Calculated properties

Crystal & Space group & System & Functional & Remark & Cell volume per atom [Å3/atom] \\
\hline
LaTh & Pm-3m, cubic & - & r²SCAN+SOC & - & 34.4 \\
WMoO6 & P4mm & at 6 GPa & DFT (PBE) & - & 13.8 \\
SnIn$_5$ & C2/m, monoclinic & biaxial ε$_∥$ = -0.75%, (010) plane & PET-OMat-S (machine-learned potential) & doubtful: it relaxed to a cell whose proportions differ from the given one's by over 8% & 27.6 \\
In$_5$P$_3$As$_2$ & Cm, monoclinic & +1.2% strain applied along the [010] axis & GFN1-xTB (tight binding) & - & 27.2 \\
Pb2MgSe2Te & P-3m1 & +1.6% uniaxial strain along [0001] & DFT (PBEsol) & - & 27.4 \\
SnZrBa$_2$O$_6$ & Fm-3m, cubic & - & DFT (PBE) & - & 14.8 \\
FeLaSrO$_4$ & Cmcm, orthorhombic & - & PW91 & - & 13.5 \\
Li$_4$AsH & I4$_1$/a, tetragonal & - & AM05 & - & 15.0 \\
CdBi2 & P6/mmm & - & DFT (LDA) & - & 27.9 \\
Sn$_2$CdAu & P-3m1, trigonal & - & PET-OMat-S (machine-learned potential) & - & 26.6 \\
AgCuAl4 & P4/mmm & at 2.5 GPa & PET-OMat-S (machine-learned potential) & - & 17.3 \\
B$_8$NAs$_4$Sb$_3$ & P3m1, trigonal & - & PET-OMat-S (machine-learned potential) & - & 14.8 \\